Task: estimate the r²SCAN result for rock-salt HoAs.
Answer: shortest Ho–As bond length 2.89 angstrom

Q: What does r2SCAN+U give for CoMgSrF6 (No. 163)?
A: The shortest Mg–F bond length is 1.99 angstrom, the shortest Co–F bond length is 2.04 angstrom and the shortest Sr–F bond length is 2.44 angstrom.

Task: estimate the r²SCAN result for NdBO3 (P-1).
Answer: shortest B–O bond length 1.35 angstrom and shortest Nd–O bond length 2.33 angstrom

Task: estimate the r2SCAN+rVV10 result for GaSr3P3 (No. 64).
Answer: shortest Ga–P bond length 2.40 angstrom, shortest Sr–Ga bond length 3.07 angstrom and shortest Sr–P bond length 3.08 angstrom

Task: estimate the r²SCAN result for IrPS (No. 198).
Answer: shortest P–S bond length 2.18 angstrom and shortest Ir–P bond length 2.34 angstrom

Q: What does r2SCAN+rVV10 give for HfTe4 (No. 124)?
A: The closest Te–Te contact distance is 2.88 angstrom and the shortest Hf–Te bond length is 2.98 angstrom.

Task: estimate the r²SCAN result for La3BO3N2 (Pnma).
Answer: shortest B–O bond length 1.44 angstrom, shortest B–N bond length 1.45 angstrom and shortest La–O bond length 2.29 angstrom

Task: estimate the r²SCAN result for SrMoO4 (P21/c).
Answer: shortest Mo–O bond length 1.76 angstrom and shortest Sr–O bond length 2.56 angstrom